Computed values

[PBEsol on r²SCAN+rVV10 geometries] unsupported (101) nanosheet comprising 5 cationic layers of t-HfO2 (P42/nmc), each surface loses 2 O per 45 Å² cell and gains 2 F per O lost, hkl referred to a 3.6 × 3.6 × 5.2 Å cell (remark: not checked against measurements; it may have no barrier to the lower form; only metastable): surface energy σ (mean of both faces, relative to the crystal and free HF and H2O at 0 K) = -0.20 J/m2, E_rel w.r.t. bulk monoclinic P21/c, HF(g) and H2O(g) at 0 K = 77.6 meV per cation, reaction energy relative to the bare film per O replaced by 2 F, consuming HF and releasing H2O (negative if favorable) = -2.018 eV, absolute vacuum-level difference between the two surfaces = 0.02 eV
[LDA on r²SCAN+rVV10 geometries] freestanding ZrO2 membrane with (111) faces and 4 cation layers, derived from the polar oIII polymorph (Pca2_1), polarization along c, 1 F⁻ adsorbed on the positive surface and 1 O replaced by F on the negative surface per 46 Å² cell (remark: not checked against measurements): surface energy σ (mean of both faces, relative to the crystal and free HF and H2O at 0 K) = 0.95 J/m2, E_rel w.r.t. bulk monoclinic P21/c, HF(g) and H2O(g) at 0 K = 381.1 meV per cation, parent-crystal ΔE vs. bulk monoclinic (P21/c) = 40.1 meV per cation, E(modified film + released H2O) − E(bare film + consumed HF), per pair of charges added to the faces = -3.133 eV, vacuum level offset ΔE_vac (positive polar face minus negative polar face) = 0.27 eV
[LDA on r²SCAN+rVV10 geometries] unsupported (101) nanosheet comprising 5 cationic layers of t-Hf0.5Zr0.5O2 (P42/nmc), indexed using lattice parameters 3.6, 3.6 and 5.2 Å, Hf planes alternating with Zr planes, 4 additional peroxidic O per 45 Å² on each of the two surfaces (remark: not checked against measurements; it may have no barrier to the lower form; only metastable): surface energy σ (mean of both faces, relative to the crystal and free O2 at 0 K) = 1.62 J/m2, ΔE vs. bulk m-phase (P21/c) and free O2 at 0 K = 539.4 meV per cation, ΔE per O added as peroxide (from bare film + O2, ΔE < 0 favourable) = 0.121 eV, absolute vacuum-level difference between the two surfaces = 0.42 eV
[optB88-vdW//rev-vdW-DF2] CoSi (3 0 1) surface (space group No. 198), outer planes as cut: Co/Co/Co/Si at depths of 0.0/0.1/0.3/0.6 Å (remark: not checked against measurements): surface energy σ (at mid-range chemical potentials) = 2.63 J/m2
[one-shot HSE06 on r²SCAN+rVV10 orbitals and geometries] freestanding anatase (I41/amd) TiO2 (101) slab with 4 cation layers, ε_∥ = -2% (biaxial), no surface passivation (remark: not checked against measurements): surface energy σ (mean of both faces, relative to the equally strained crystal) = 0.56 J/m2
[optB88-vdW//rev-vdW-DF2] PtAl2 (2 2 1) surface (space group No. 225), outer planes as cut: Al2/Pt/Al2/Pt at depths of 0.0/0.5/1.0/1.5 Å (remark: not checked against measurements; the surface reconstructs far from this termination): surface energy σ (at mid-range chemical potentials) = 1.36 J/m2